Computed values

We ran LAK on r2SCAN geometries on a Ga atom (bonded to 4 O; 3.64 Å from the defect) at an O vacancy (charge 0; the missing O was bonded to 1 In and 3 Ga; nearest metals Ga at 1.8 Å, Ga at 2.3 Å, Ga at 2.3 Å, In at 2.4 Å and Ga at 3.6 Å) in glassy InGaZnO₄ (remark: such values missed their lab check; a learned potential made the glass; it may ionize in a larger cell) and found that its quadrupole coupling C_Q of ⁷¹Ga is 19.9 MHz.